Calculated properties

According to DFT-PBE, the (010) surface plane of ordered In$_{0.5}$Ga$_{0.5}$N (Pmc2$_1$, orthorhombic) (17.7 Å slab) has an EA of 4.7 eV.